Computed values

At the PBE level, Co3Rh (space group R-3m) shows a formation energy of 0.1 eV per atom.

At the PET-OMat-S (machine-learned potential) level, In5Bi (space group R-3m) (remark: doubtful: it relaxed to a cell whose proportions differ from the given one's by over 8%) shows a formation energy of 0.0 eV per atom.

At the LDA level, MnCoSe (space group F-43m) shows a formation energy of -0.1 eV per atom.

At the LDA level, WBiBr (space group P-6m2) (remark: doubtful: it includes the strain energy of another functional's geometry) shows a formation energy of 0.3 eV per atom.

At the r²SCAN+rVV10 level, SnGe2Sb2S6 (space group R3m) shows a formation energy of -0.3 eV per atom.

At the optB88-vdW level, Y2CoAg (space group P4/mmm) shows a formation energy of -0.3 eV per atom.

According to RPBE, Ga2Cu (space group P-3m1) (remark: doubtful: it includes the strain energy of another functional's geometry) has a formation energy of 0.0 eV per atom.

According to r²SCAN+rVV10+SOC, Sn3PbSeS3 (space group Imma) (remark: doubtful: it includes the strain energy of another functional's geometry) has a formation energy of -0.5 eV per atom.

At the PBEsol level, Ba2ZrPbO6 (space group P4/mmm) shows a formation energy of -2.6 eV per atom.

According to MACE-MPA-0 (machine-learned potential), Ti2NbCN2 (space group P3m1) has a formation energy of -1.3 eV per atom.

According to PBE, Zr6AlSiC4 (space group P-6m2) has a formation energy of -0.8 eV per atom.

According to PET-OMAD-S (machine-learned potential), Zn3AlPAs2 (space group P-6m2) has a formation energy of 0.0 eV per atom.

According to PBE, tantalum pentoxide (space group Cmmm) has a formation energy of -2.8 eV per atom. In the lab, Ta2O5 (β, orthorhombic) shows a formation enthalpy of -2047.3 kJ/mol.

According to LDA, CaNTe3 (space group R-3) (remark: doubtful: it includes the strain energy of another functional's geometry) has a formation energy of -0.2 eV per atom.

At the PBE level, LiBiTe2 (space group R-3m) shows a formation energy of -0.5 eV per atom.

According to SCAN, Mg2Zn3O5 (space group Cm) (remark: doubtful: it includes the strain energy of another functional's geometry) has a formation energy of -2.2 eV per atom.